crystal, case, method, remark, "rate coefficient for ionization by electron impact (Maxwell–Boltzmann distribution, k_BT_e = 2 eV) [m³/s]", "rate coefficient for ionization by electron impact (Maxwell–Boltzmann distribution, k_BT_e = 3 eV) [m³/s]", "rate coefficient for ionization by electron impact (Maxwell–Boltzmann distribution, k_BT_e = 5 eV) [m³/s]", "rate coefficient for ionization by electron impact (Maxwell–Boltzmann distribution, k_BT_e = 10 eV) [m³/s]"
gaseous CCl3O, name: trichloromethoxy radical, binary-encounter-Bethe (BEB) theory on Hartree-Fock orbitals with an ωB97M-V threshold, not checked against measurements, 1.2e-16, 1.4e-15, 1.1e-14, 6.9e-14
gaseous MoCp(OH), name: (cyclopentadienyl)(hydroxo)molybdenum, binary-encounter-Bethe (BEB) theory on Hartree-Fock orbitals with an ωB97M-V threshold, not checked against measurements; Hartree-Fock's electronic state may differ from DFT's, 1.2e-15, 6.7e-15, 3.2e-14, 1.4e-13
gaseous OMCTS, name: octamethylcyclotetrasiloxane, binary-encounter-Bethe (BEB) theory on Hartree-Fock orbitals with an ωB97M-V threshold, not checked against measurements, 5.4e-16, 5.2e-15, 4e-14, 2.4e-13
gaseous BH(OEt), name: ethoxohydridoboron, binary-encounter-Bethe (BEB) theory on Hartree-Fock orbitals with an ωB97M-V threshold, not checked against measurements, 3.4e-16, 2e-15, 1.1e-14, 5.8e-14
gaseous GeMeCl2, name: dichloro(methyl)germanium, binary-encounter-Bethe (BEB) theory on Hartree-Fock orbitals with an ωB97M-V threshold, not checked against measurements, 3e-16, 2.4e-15, 1.6e-14, 8.6e-14
gaseous Mg(NMe2), name: (dimethylamido)magnesium, binary-encounter-Bethe (BEB) theory on Hartree-Fock orbitals with an ωB97M-V threshold, not checked against measurements, 1.3e-15, 6.3e-15, 2.7e-14, 1e-13
gaseous AlCl3(OH2), name: aquatrichloroaluminium, binary-encounter-Bethe (BEB) theory on Hartree-Fock orbitals with an ωB97M-V threshold, not checked against measurements, 2.1e-16, 2.2e-15, 1.7e-14, 9.4e-14
gaseous MoCl5(OH), name: pentachloro(hydroxo)molybdenum, binary-encounter-Bethe (BEB) theory on Hartree-Fock orbitals with an ωB97M-V threshold, not checked against measurements; Hartree-Fock's electronic state may differ from DFT's, 2.6e-16, 2.8e-15, 2.2e-14, 1.3e-13